Simulation summary

SnSSe, F on the S site in a sheet, 8.33% F | PBE (remark: doubtful) | work function: 5.19 eV
hafnium nitride (HfN) (P6₃/mmc, hexagonal), (10-10) slab, 8.1 Å film | vdW-DF-C09 | work function: 3.24 eV [measured: HfN (Fm-3m): work function 3.7 eV]
CdLi(111) surface (Fd-3m, cubic), 11.2 Å film | BLYP | work function: 2.68 eV
CoZr₂P(010) surface (P2₁/m, monoclinic), 7.3 Å film | PBE | work function: 3.54 eV
Mg₂CaI₆, neutral vacancy on the I sublattice (next to 3 Mg) in a sheet, 27-atom cell | PBE (remark: doubtful: a missing or small moment may come from starting with too little spin, or none) | work function: 3.39 eV
YFeAsS(100) surface (P4/nmm, tetragonal), 8.9 Å film | PBE | work function: 4.50 eV
GaPtY(10-10) surface (P-62m, hexagonal), 18.9 Å film | r2SCAN | work function: 3.30 eV
alpha-nickel(II) sulfide(11-20) surface (P6₃/mmc, hexagonal), 3.4 Å film | PBEsol | work function: 4.97 eV
ReRu (P-3m1), (10-10) surface, 4.8 Å film | PBEsol | work function: 4.98 eV
NiTiGe₂(100) surface (Pmn2₁, orthorhombic), 3.9 Å film | r2SCAN | work function: 4.56 eV
ordered Ta₀.₅Nb₀.₅WS₄, isolated sheet | PBE | work function: 5.92 eV
MoNb, thin (100)-oriented layer, about 8 Å thick, with Ta for the outermost Mo | WC | work function: 3.23 eV
Ti₃Pb(0001) surface (P6₃/mmc, hexagonal), 4.7 Å film | PBE | work function: 4.16 eV
VC (P-6m2), (11-20) surface, 7.0 Å film | PBEsol | work function: 3.83 eV [measured: VC (Fm-3m): work function 3.8 eV]
rhombohedral ZnIn2S4 (R3m), sheet, 2 layers | PBE+D3(BJ) (remark: doubtful) | work function: 6.86 eV
NiLiSSe(11-20) surface (P3m1, trigonal), 6.9 Å film | PBE+rVV10L | work function: 4.88 eV
CuAu₂Pt₃(100) surface (C2/m, monoclinic), 17.0 Å film | PBE | work function: 5.24 eV
In₃NiPd(11-20) surface (P3m1, trigonal), 6.7 Å film | PBEsol | work function: 4.42 eV
L10 CuNi(110) surface, 7.0 Å film | PBEsol | work function: 4.97 eV
Cu4Al3 (R-3m), (11-20) surface, 4.0 Å film | PBEsol | work function: 4.47 eV
FeRu(110) surface (Pm-3m, cubic), 6.3 Å film | PBE | work function: 4.85 eV
Al2CS (R3m), (11-20) surface, 8.5 Å film | LDA | work function: 3.95 eV
TiZrHfN₃(010) surface (Imm2, orthorhombic), 4.4 Å film | r2SCAN | work function: 2.57 eV
Al₄CuPt(101) surface (P4/mmm, tetragonal), 6.7 Å film | PBEsol | work function: 4.27 eV